{"compound": "amorphous In-Ga-O with In:Ga = 1:1", "system": "Ga atom (bonded to 4 O; 3.91 Å from the defect) at an O vacancy holding one H (charge -1; as H on metal; the missing O was bonded to 4 In; nearest metals In at 2.0 Å, In at 2.1 Å, In at 2.3 Å, In at 2.4 Å and In at 3.8 Å)", "method": "r²SCAN", "remark": "such values missed their lab check; a learned potential made the glass; it may ionize in a larger cell; metals trap two of the electrons, and in HSE06 such forms are almost never as stable as charge +1", "C_Q(⁷¹Ga) [MHz]": -9.4, "asymmetry parameter η of the electric field gradient tensor": 0.43}
{"compound": "one carbon atom on suspended defect-free monolayer 1H-MoS2", "system": "TS geometry for crossing the membrane", "method": "r2SCAN+rVV10", "remark": "bonds of the sheet break open", "maximum guest harmonic frequency in the rigid-sheet approximation [cm⁻¹]": 1036, "harmonic vib. freq. of the guest (2nd highest, frozen host) [cm⁻¹]": 572, "ν̃ of the 3rd highest guest mode (rigid sheet, harmonic, imaginary as negative) [cm⁻¹]": -297}
{"compound": "outward diffusion of B at the W(110) surface", "system": "1.8 B atoms/nm², from its most stable site 2.15 to 4.3 Å deep to that up to 2.15 Å deep", "method": "RPBE on rescaled rev-vdW-DF2 geometries", "remark": "not checked against measurements", "overall activation energy (no ZPE) [eV]": 1.67}
{"compound": "La + Pb system (two neutral atoms in free space)", "system": "pair energy minus the sum of the isolated-atom energies, lowest state found", "method": "scalar-relativistic MP2", "remark": "not checked against measurements; lacks spin-orbit coupling, which matters here", "V(r = 2.2 Å) [eV]": 1.832, "V(r = 2.4 Å) [eV]": -0.538, "V(r = 2.6 Å) [eV]": -1.450}